First-principles data

Task: estimate the r2SCAN result for an Al_Si center in 4H-carborundum (4H polytype, charge -1, C3v symmetry, atom: the defect's Al, with 4 C as neighbours).
Answer: largest eigenvalue of the on-site force-constant matrix (all other atoms held fixed) 20.4 eV/Å², middle eigenvalue of the on-site force-constant matrix with all other atoms held fixed 20.3 eV/Å² and on-site IFC (softest axis, other atoms fixed) 20.0 eV/Å²

Q: What does r2SCAN give for a nearest-neighbor N_O–N_O pair in hexagonal lanthanum sesquioxide (charge +4, at a 4-fold site of O, Ci but nearly C2h symmetry, atom: one of the defect's two N, with 1 N and 4 La as neighbours)?
A: The largest eigenvalue of the on-site force-constant matrix (all other atoms held fixed) is 130.8 eV/Å², the middle eigenvalue of the on-site force-constant matrix with all other atoms held fixed is 6.71 eV/Å² and the on-site IFC (softest axis, other atoms fixed) is 1.05 eV/Å².